| Formula | Case | Method | Remark | Transition level above valence band of amorphous Si3N4 (+2/+1) [eV] |
|---|---|---|---|---|
| O vacancy close to the interface between SiO2 and the underlying Si3N4 | 5.1 Å from interface 1 in a-SiO2, coordinated by 2 Si | TASK | one site in one model; a metastable level in HSE06; includes a wider rearrangement of the stack; not converged with the cell's size; the same calculation in HSE06 missed its lab check | 0.62 |